DFT results

formula; symmetry; method; ΔH_f [eV/atom]
FeCoNi3; R3m; PET-OMat-S (machine-learned potential); -0.01